{"formula": "Ru₂SrAs₂", "sg": "I4/mmm", "xc": "r2SCAN+rVV10", "volume [Å^3/atom]": 19.6}